Calculated properties

When monoclinic Pb$_{2}$Cd$_{2}$P$_{3}$Sb (space group #5) (on the lattice of Cd2Sn2P3Sb) is calculated with GGA-PBEsol (remark: without LO-TO splitting), the highest zone-center phonon frequency is 316 cm⁻¹. When rhombohedral InYSe$_{2}$ (space group #166) is calculated with GGA-PBEsol, the elastic Debye temperature is 235.5 K. When monoclinic NbAlO$_{4}$ (space group #12) (+1.5% uniaxial strain along [010]) is calculated with r²SCAN (remark: doubtful: two programs disagree under PBEsol), the shortest distance from O to its first shell of neighbours is 1.792 Å. We ran HSE on Pt2AgB (space group R3m) and found that its theoretical band gap is 0.0 eV.